* ZnCd3Se4 (space group I-42m), sheet, 3 layers: PBE+D3(BJ) electron band mass 0.18 mₑ
* monoclinic InGa₂Al₃As₅P (space group Cm): DFT (r2SCAN) electron band mass 0.11 mₑ
* 1T-SnSSe: PBEsol+D3(BJ) electron band mass 0.30 mₑ
* monoclinic HfZrSi₂O₈ (space group Pm): DFT (PBEsol) electron band mass 1.87 mₑ
* rhombohedral GeSb₂S₂Te₂ (space group R3m): rev-vdW-DF2 (remark: doubtful: the gap is so narrow that the bands may be inverted) electron band mass 0.10 mₑ
* monoclinic Al₄SiO₈ (space group C2/m): RPBE electron band mass 0.41 mₑ
* orthorhombic Sc₂In₄AlGaN₈ (space group Amm2): DFT (PBE) electron band mass 0.12 mₑ
* monoclinic ScAlO₃ (scandium aluminate) (space group Cm): DFT (r2SCAN) electron band mass 2.00 mₑ
* B3P2N (space group Cmc21): r2SCAN+D4 electron band mass 0.36 mₑ
* Cs2TiBrI2Cl3 (space group Cm): DFT (LDA) (remark: doubtful) electron band mass 1.30 mₑ
* orthorhombic Sb2Se3 (space group Pnma), sheet, 2 layers: rev-vdW-DF2 electron band mass 0.19 mₑ
* In5GaAl2P6Sb2 (space group Fmm2): DFT (PBEsol) electron band mass 0.06 mₑ
* hexagonal ordered InSe₀.₅S₀.₅ (space group P6₃mc), isolated sheet, 2 layers: DFT (r2SCAN) electron band mass 0.21 mₑ
* trigonal HfSSe (space group P3m1), isolated sheet, 2 layers: DFT (PBE) electron band mass 0.39 mₑ
* monoclinic Sn₂Ge₃Se₂Te₂S (space group Cm): DFT (PBEsol) (remark: doubtful: the gap is so narrow that the bands may be inverted) electron band mass 0.23 mₑ
* monoclinic InAlS₃ (space group Cm), isolated sheet, 3 layers: PBE+D3(BJ) (remark: doubtful) electron band mass 0.44 mₑ
* monoclinic WMoS₂Se₂ (space group Cm): GLLB-SC (remark: doubtful) electron band mass 0.62 mₑ
* monoclinic ScIn₂AlN₄ (space group P2/m): DFT (PBEsol) electron band mass 0.16 mₑ
* HfNF (space group Pmn21): DFT (PBE) electron band mass 0.88 mₑ
* Ga4TeSeS2 (space group Cm), sheet, 1 layer: rev-vdW-DF2 electron band mass 0.19 mₑ
* hexagonal InTe (indium monotelluride) (space group P-6m2), isolated sheet, 1 layer: DFT (LDA) electron band mass 0.14 mₑ
* Al3In2P3Sb2 (space group Cm): DFT (PBEsol) (remark: doubtful) electron band mass 0.10 mₑ
* monoclinic Hf₃GeSi₂N₈ (space group Pm): GLLB-SC electron band mass 0.41 mₑ
* trigonal Hf₃SeS₅ (space group P31m): PBE+D3(BJ) electron band mass 0.54 mₑ
* Zn6Ga2AlBN8 (space group P1): PBE+D3(BJ) electron band mass 0.22 mₑ
* monoclinic SnSi₂N₄ (space group P2₁/m): PBEsol+D3(BJ) electron band mass 0.43 mₑ
* monoclinic ordered Mg₀.₅Zn₀.₅Cl₂ (space group Pc): DFT (r2SCAN) electron band mass 0.47 mₑ
* InGaAl4N6 (space group Cm): DFT (PBE) electron band mass 0.25 mₑ
* rhombohedral Sc₄O₃S₃ (space group R32): DFT (PBE) electron band mass 1.96 mₑ
* orthorhombic SnSi₂O₆ (space group C222): DFT (PBEsol) electron band mass 0.62 mₑ
* orthorhombic ordered GeS₀.₅Se₀.₅ (space group Pmc2₁), isolated sheet, 1 layer: DFT (PBEsol) electron band mass 0.27 mₑ
* monoclinic MnP₂SnS₆ (space group C2): DFT (LDA) (remark: doubtful) electron band mass 2.77 mₑ